Simulation summary

formula; space group; case; functional; volume [Å³ per atom]
OsAgS3; R3c, no. 161; +2% biaxial strain in the (0001) plane; WC; 17.6